Computed values

Task: estimate the HSE06 on r2SCAN geometries result for an O atom (bonded to 2 In and 1 Zn at 1.97 to 2.15 Å) in amorphous 1:4:1 indium-gallium-zinc oxide (pristine, quenched model 1) (remark: such values missed their lab check; a learned potential made the glass; the sign means little, as η is near 1).
Answer: quadrupole coupling C_Q of ¹⁷O -4.16 MHz

Q: What does DFT-r2SCAN give for an O atom (bonded to 2 In and 2 Zn; 3.64 Å from the defect) at interstitial H (charge -1; as a hydroxyl; nearest metals Zn at 2.5 Å, Ga at 2.8 Å, In at 2.8 Å, In at 3.0 Å and In at 3.0 Å) in amorphous 2:1:1 indium-gallium-zinc oxide (remark: such values missed their lab check; a learned potential made the glass; it may ionize in a larger cell; metals trap two of the electrons, and in HSE06 such forms are almost never as stable as charge +1)?
A: The quadrupole coupling C_Q of ¹⁷O is -1.75 MHz and the field-gradient asymmetry η is 0.60.

Task: estimate the DFT-r2SCAN result for an O atom (bonded to 1 In, 1 Ga and 2 Zn; 2.93 Å from the defect) at an O vacancy (charge +2; the missing O was bonded to 1 In, 2 Ga and 1 Zn; nearest metals Zn at 2.3 Å, In at 2.6 Å, Ga at 2.8 Å, Ga at 2.9 Å and Ga at 3.1 Å) in amorphous 1:3:6 indium-gallium-zinc oxide (remark: such values missed their lab check; a learned potential made the glass).
Answer: quadrupole coupling C_Q of ¹⁷O 1.99 MHz and field-gradient asymmetry η 0.64

Q: What does LAK on r2SCAN geometries give for an O atom (bonded to 2 In and 2 Zn; 3.87 Å from the defect) at interstitial H (charge -1; as H on metal; nearest metals Zn at 1.6 Å, Zn at 1.7 Å, In at 3.2 Å, In at 3.4 Å and Zn at 3.4 Å) in underdense amorphous InGaZnO4 of density 5.53 g/cm³ (remark: such values missed their lab check; a learned potential made the glass; usually not the lowest form at this charge; the sign means little, as η is near 1)?
A: The quadrupole coupling C_Q of ¹⁷O is 0.91 MHz.

Task: estimate the LAK on r2SCAN geometries result for an O atom (bonded to 2 Ga and 1 Zn at 1.86 to 1.96 Å) in amorphous In-Ga-Zn oxide (In:Ga:Zn = 1:2:1) (defect-free, quenched sample 3) (remark: such values missed their lab check; a learned potential made the glass).
Answer: quadrupole coupling C_Q of ¹⁷O 4.74 MHz

Task: estimate the LAK on r2SCAN geometries result for an O atom (bonded to 1 In and 3 Zn; 3.42 Å from the defect) at an O vacancy holding one H (charge +1; as H on metal; the missing O was bonded to 1 In and 3 Zn; nearest metals Zn at 2.0 Å, Zn at 2.0 Å, In at 2.4 Å, Zn at 2.4 Å and Zn at 3.2 Å) in a-In-Zn-O (cation ratio In:Zn = 1:3) (remark: such values missed their lab check; a learned potential made the glass).
Answer: quadrupole coupling C_Q of ¹⁷O 1.81 MHz

Q: What does r2SCAN with semicore states give for an O atom (bonded to 2 In and 2 Ga at 1.95 to 2.29 Å) in amorphous 2:2:1 indium-gallium-zinc oxide (pristine, quenched model 7) (remark: such values missed their lab check; a learned potential made the glass)?
A: The quadrupole coupling C_Q of ¹⁷O is 3.59 MHz.

Q: What does DFT-r2SCAN give for an O atom (bonded to 4 In; 2.93 Å from the defect) at an O vacancy holding one H (charge +1; as H on metal; the missing O was bonded to 4 In; nearest metals In at 2.2 Å, In at 2.2 Å, In at 2.3 Å, In at 2.3 Å and In at 3.4 Å) in amorphous 10:1:1 indium-gallium-zinc oxide (remark: such values missed their lab check; a learned potential made the glass)?
A: The quadrupole coupling C_Q of ¹⁷O is 1.17 MHz and the field-gradient asymmetry η is 0.44.

Task: estimate the LAK on r2SCAN geometries result for an O atom (bonded to 2 In and 2 Zn; 2.96 Å from the defect) at interstitial H (charge -1; as H on metal; nearest metals Zn at 1.7 Å, In at 1.8 Å, In at 3.1 Å, Zn at 3.1 Å and In at 3.3 Å) in amorphous In-Zn oxide (In:Zn = 1:1) (remark: such values missed their lab check; a learned potential made the glass; usually not the lowest form at this charge; includes a lasting rearrangement of the glass).
Answer: quadrupole coupling C_Q of ¹⁷O 1.33 MHz

Task: estimate the DFT-r2SCAN result for an O atom (bonded to 1 Ga and 2 Zn; 2.60 Å from the defect) at interstitial H (charge -1; as H on metal; nearest metals In at 1.7 Å, Zn at 1.9 Å, Ga at 2.3 Å, Ga at 2.9 Å and In at 3.3 Å) in amorphous 1:3:2 indium-gallium-zinc oxide (remark: such values missed their lab check; a learned potential made the glass; usually not the lowest form at this charge).
Answer: quadrupole coupling C_Q of ¹⁷O 3.91 MHz and field-gradient asymmetry η 0.89

Q: What does DFT-r2SCAN give for an O atom (bonded to 3 In; 2.61 Å from the defect) at an O vacancy holding two H (charge 0; as two H on metals; the missing O was bonded to 3 In and 1 Ga; nearest metals Ga at 1.9 Å, In at 2.2 Å, In at 2.3 Å, In at 2.5 Å and In at 3.4 Å) in a-In-Ga-O (cation ratio In:Ga = 2:1) (remark: such values missed their lab check; a learned potential made the glass)?
A: The quadrupole coupling C_Q of ¹⁷O is 4.80 MHz and the field-gradient asymmetry η is 0.32.

Q: What does LAK on r2SCAN geometries give for an O atom (bonded to 3 Ga; 3.16 Å from the defect) at interstitial H (charge -1; as a hydroxyl; nearest metals Ga at 2.5 Å, Ga at 2.5 Å, Ga at 2.8 Å, Ga at 3.0 Å and Ga at 3.0 Å) in Ga2O3 (amorphous) (remark: such values missed their lab check; a learned potential made the glass; metals trap two of the electrons, and in HSE06 such forms are almost never as stable as charge +1; includes a lasting rearrangement of the glass)?
A: The quadrupole coupling C_Q of ¹⁷O is 5.39 MHz.